DFT results

clean Si0.75Ge0.25(001)-2×1, band of the antisymmetric Si-H stretch of SiH2 bonded to Si (one mode per cell) at the reacting site after the step Si2H6(g) → Si2H5* + H* (at the two atoms of one dimer (bare Si and bare Si)), 2.4 nm² cell / rev-vdW-DF2 (remark: not checked against measurements; the product may have lower forms) / integrated IR absorption intensity per cell, polarised along the surface normal 43 km/mol